DFT results

A neutral Ga-on-Al antisite (Ga_Al) (site 3 of 4) in GaAl4P5 (Cm) (30-atom simulation cell, with respect to the elemental phases) was studied in SevenNet-l3i5+D3(BJ) (machine-learned potential), where its formation energy equals 0.36 eV.
A neutral Ag monovacancy (V_Ag) in CsCl-type ScAg (in the scandium-rich limit, using a cell of 32 atoms) was studied in revPBE (remark: doubtful: it includes the strain energy of another functional's geometry), where its formation energy equals 0.89 eV.
A neutral P-on-As antisite (P_As) (site 2 of 3) in In8PAs7 (R3) (32-atom simulation cell, with respect to the elemental phases) was studied in SevenNet-l3i5 (machine-learned potential), where its formation energy equals 0.06 eV.
A neutral interstitial O atom (O_i) in SnGe6Si3 (R3m) (30-atom simulation cell, with respect to the elemental phases) was studied in GGA-PBE (remark: doubtful: it relaxed to a cell whose proportions differ from the given one's by over 8%), where its formation energy equals -2.21 eV.
A neutral Pd vacancy (next to 2 Pd, 2 Pt and 6 Si) in IrPtPd2Si4 (Pm) (32-atom cell, from the pure elements) was studied in r²SCAN, where its formation energy equals 2.12 eV.
A neutral Ge monovacancy (V_Ge) (3-fold site) in SnSi3C2Ge2 (P3m1) (32-atom simulation cell, with respect to the elemental phases) was studied in GGA-PBE (remark: doubtful), where its formation energy equals 0.88 eV.
A neutral Si-on-Ge antisite (Si_Ge) in Si7Ge (Cm) (in the silicon-rich limit, using a cell of 32 atoms) was studied in optB88-vdW (remark: doubtful: it includes the strain energy of another functional's geometry), where its formation energy equals 0.15 eV.
A neutral Se monovacancy (V_Se) in 2H-WSSe (P6_3mc) (24-atom simulation cell, with respect to the elemental phases) was studied in r²SCAN+rVV10, where its formation energy equals 3.03 eV.
Within GGA-PBE, a neutral Fe-on-Li antisite (Fe_Li) in LiFeP (P4/nmm) (24-atom simulation cell, with respect to the elemental phases) is found to have a formation energy of 1.44 eV.
A neutral Y monovacancy (V_Y) in YSc3Al2N6 (P3m1) (48-atom simulation cell, with respect to the elemental phases) was studied in MACE-MPA-0 (machine-learned potential), where its formation energy equals 5.42 eV.
Within optB88-vdW, a neutral Se monovacancy (V_Se) (next to 3 Ge) in GeSb2Se4 (R3m) (28-atom simulation cell, with respect to the elemental phases) (remark: doubtful: it includes the strain energy of another functional's geometry) is found to have a formation energy of 2.21 eV.
Within MACE-MPA-0 (machine-learned potential), a neutral As-on-P antisite in Al3PAs2 (Imm2) (30-atom cell, from the pure elements) is found to have a formation energy of 0.34 eV.